Simulation summary

r²SCAN gives GaZrF5 (C2/c) a field gradient Vzz (Ga) of -3.95 ×10²¹ V/m², a field gradient's asymmetry (Ga) of 0.35, a quadrupole coupling size (Ga) of 16.3 MHz, a highest NQR line (Ga) of 8.33 MHz, a field gradient Vzz (Zr) of 13.9 ×10²¹ V/m² and a field gradient's asymmetry (Zr) of 0.58. r²SCAN predicts that monoclinic Zr<sub>8</sub>CN<sub>2</sub> (C2/m) has an interband ε2 (0.5 eV) of 72, an interband ε2 (0.75 eV) of 46, an interband ε2 (1 eV) of 33, an interband ε2 (1.25 eV) of 24, an interband ε2 (1.5 eV) of 21 and an interband ε2 (2 eV) of 18. r²SCAN gives rhombohedral FeCuSb (R3m) a net spin moment (with spin-orbit coupling) of 2.70 μB per formula unit. r²SCAN predicts that tetragonal Y<sub>2</sub>RuPt (P4/mmm) has a resistivity times mean free path along worst axis of 29.8 ×10⁻¹⁶ Ω m². r²SCAN gives orthorhombic HoCoC<sub>2</sub> (Amm2) a mean Bader charge (Ho) of 1.81 e, a mean Bader charge (Co) of 0.13 e and a mean Bader charge (C) of -0.97 e. r²SCAN predicts that rhombohedral Sc<sub>4</sub>Pt<sub>2</sub>AgAu (R-3m) has a states at Fermi level with spin-orbit coupling of 0.61 per eV per atom. HSE predicts that monoclinic MnPtSbO<sub>6</sub> (Pc) has a sizes of the largest moments within atomic spheres (Mn) of 3.34 μB. r2SCAN+rVV10 predicts that CdBi2 (I4/mmm) has a mean Bader basin volume (Cd) of 27.1 Å³ and a mean Bader basin volume (Bi) of 33.3 Å³. r²SCAN predicts that orthorhombic ordered ZrAsTe<sub>0.5</sub>S<sub>0.5</sub> (Imm2) has a mean Bader basin volume (Zr) of 13.8 Å³, a mean Bader basin volume (As) of 23.9 Å³, a mean Bader basin volume (Te) of 28.4 Å³ and a mean Bader basin volume (S) of 24.3 Å³. r2SCAN+rVV10 predicts that triclinic SrAg<sub>2</sub>CuCl<sub>6</sub> (P1) has a magnetic moment of 0.00 μB/atom. r2SCAN shifted to the HSE06 gap predicts that tetragonal K<sub>2</sub>CuHgF<sub>6</sub> (I4/m) has a refractive index at 589 nm (across c) of 1.58 and a refractive index at 589 nm (along c) of 1.67. r²SCAN predicts that trigonal Mn<sub>2</sub>C (P-31m) has a states at the Fermi level of 0.58 per eV per atom. r2SCAN+rVV10 gives monoclinic NbOCl<sub>2</sub> (C2/m) a formation energy of -2.12 eV/atom. In experiments on NbOCl2 (C2), the formation enthalpy is -774 kJ/mol (298 K). r2SCAN+U+rVV10 gives trigonal IrVI<sub>6</sub> (P-31m) a hole mass (in the ab plane) of 2.9 m_e and a hole mass (along c) of 5.3 m_e. r²SCAN gives tetragonal RhPt<sub>2</sub>Al<sub>3</sub> (P4/mmm) a states at the Fermi level of 0.34 per eV per atom. r2SCAN+rVV10 gives monoclinic ZrS<sub>3</sub> (P2<sub>1</sub>/m) a bulk modulus of 43 GPa.